Computed values

[DFT-r2SCAN] Sc2OsSi2 (C2/m, #12): total magnetic moment per atom = 0.0 Bohr magnetons per atom
[DFT-r2SCAN] pyrite-type palladium diarsenide, (100)-oriented surface: E_vac − E_F = 5.1 eV
[DFT-r2SCAN] HfNb4C5 (I4/mmm, #139), (001)-oriented surface (remark: on (001), O next to Nb, H to C and Nb): H2O dissociation barrier starting from the gas-phase molecule at the r2SCAN level = 0.04 eV, dissociation barrier of adsorbed H2O (r2SCAN) = 0.69 eV, H2O dissociation TS energy (r2SCAN) = 0.04 eV
[DFT-r2SCAN] BaGeN2 (Cmce, #64), neutral Ge vacancy (V_{Ge}), Ge-rich: formation energy E_f = 4.4 eV
[r2SCAN+rVV10] RbPdGa4Ge2 (P4/mmm, #123), (001)-oriented surface: surface energy γ = 0.4 J/m^2
[DFT-r2SCAN] CsTa26Nb4S4 (P4/mmm): ρ_calc = 13.14 g/cm³, energy relative to competing phases = 9 meV atom⁻¹, cohesive energy per atom = 7.30 eV per atom, N(E_F) = 0.90 per eV per atom
[revTPSS] Y4ON (P2_1/m, #11): ρ_calc = 5.39 g/cm³, N(E_F) = 0.71 per eV per atom
[r2SCAN+rVV10] InNb8P4Se8 (P-6m2, #187), (0001)-oriented surface: surface energy γ = 0.2 J/m^2
[DFT-r2SCAN] AlCrVO7 (P-1, #2): total magnetic moment per atom = 0.0 Bohr magnetons per atom
[DFT-r2SCAN] Ga(NH2)F2 (Cc): atomic volume = 9 Å^3/atom
[DD-r2SCANH with spin-orbit coupling] InGeSiAs (Cc, #9): computed energy band gap = 1.0 eV
[DFT-r2SCAN] Co8Ir15Zn9 (P3m1, #156): total magnetic moment per atom = 0.7 Bohr magnetons per atom